First-principles data

GaAlIn2PAs3 in Pmm2 | HISS | energy relative to the composition-weighted average of GaAl3PAs3 and GaIn3PAs3 in their Pmm2 forms 10.18 meV atom⁻¹